Calculated properties

We ran r2SCAN on Ta₆WC₇ (space group C2/m) and found that its min. internuclear distance is 2.208 Å.
We ran r2SCAN on Ta2Pt4Ni3 (space group C2/m) and found that its min. internuclear distance is 2.583 Å.
When Ni7Zn3 (space group C2/m) is calculated with PBEsol, the min. internuclear distance is 2.435 Å.
When SrSeO₄ (space group P2₁/c) is calculated with HSE06, the min. internuclear distance is 1.630 Å.
We ran r2SCAN on CrPd₂Au₆ (space group C2/m) (remark: not the ground state) and found that its min. internuclear distance is 2.805 Å.
When Hf2Nb3C2N3 (space group C2/m) is calculated with r2SCAN, the min. internuclear distance is 2.172 Å.
When Pt₅Sn (space group C2/m) is calculated with r2SCAN, the min. internuclear distance is 2.788 Å.
We ran r2SCAN on AuO (space group P2₁/c) and found that its min. internuclear distance is 2.007 Å.
We ran r2SCAN on PdTeSe (space group P2₁/m) and found that its min. internuclear distance is 2.571 Å.
When the (10-10) surface of Rb2LiTiCl6 (space group P-3m1) (6.0 Å film) is calculated with HSE06 (remark: doubtful: the cells may differ in a second way, such as a distortion that only some of them made, so their differences needn't come from the stated change), the min. internuclear distance is 2.393 Å.
We ran PBEsol on BaInGa₂Ge (space group C2) and found that its min. internuclear distance is 2.538 Å.
We ran PBEsol on In2S3 (space group P21/m) and found that its min. internuclear distance is 2.516 Å.
We ran r2SCAN on Zr₄Ta₂C₅ (space group C2/m) and found that its min. internuclear distance is 2.146 Å.
When Ta₆Ru₅Rh (space group C2/m) is calculated with r2SCAN, the min. internuclear distance is 2.631 Å.
When HfNb2MoC4 (space group C2/m) is calculated with r2SCAN, the min. internuclear distance is 2.196 Å.
We ran r2SCAN on Ta2WGe3Si3 (space group C2) and found that its min. internuclear distance is 2.580 Å.
We ran HSE06 on arsenopyrite-type FeAsTe and found that its min. internuclear distance is 2.307 Å.
When IrCo₇Ni₂ (space group C2/m) is calculated with PBEsol, the min. internuclear distance is 2.424 Å.
We ran PBEsol on FeF2 (space group C2/m) (remark: not the ground state) and found that its min. internuclear distance is 2.005 Å.
When PbSeO₄ (space group P2₁/c) is calculated with HSE06, the min. internuclear distance is 1.631 Å.
When WAlO4 (space group P21/c) is calculated with r2SCAN, the min. internuclear distance is 1.888 Å.
We ran r2SCAN on UCuO₄ (space group P2₁/c) and found that its min. internuclear distance is 1.909 Å.
We ran r2SCAN on Y2FeC2 (space group C2/m) and found that its min. internuclear distance is 1.870 Å.
When a LiAuS₂(100) slab (space group C2/m) (13.4 Å thick) is calculated with HSE06 (remark: doubtful: two programs disagree under PBEsol), the min. internuclear distance is 2.351 Å.
We ran r2SCAN on Au₄Ag₅In (space group C2/m) and found that its min. internuclear distance is 2.869 Å.
When Sc6As5Se (space group C2/m) is calculated with r2SCAN, the min. internuclear distance is 2.688 Å.
When RuAsSe (space group P2₁) is calculated with r2SCAN, the min. internuclear distance is 2.386 Å.
When Li₅CuO₄ (space group C2/m) is calculated with HSE06, the min. internuclear distance is 1.840 Å.
We ran r2SCAN on Zr₂S₃ (space group C2/m) and found that its min. internuclear distance is 2.531 Å.
When CoPd₂ (space group C2/m) is calculated with r2SCAN, the min. internuclear distance is 2.422 Å.
When NaFeGe₂O₆ (space group C2/c) is calculated with r2SCAN (remark: not the ground state), the min. internuclear distance is 1.730 Å.
When CoVS₃ (space group P2₁/m) is calculated with r2SCAN, the min. internuclear distance is 2.202 Å.